{"compound": "sulfur", "space_group": "Cc", "method": "r2SCAN+rVV10", "calculated band gap [eV]": 2.1, "observed": "S (native sulfur, Fddd): band gap 2.6 eV (approximate)"}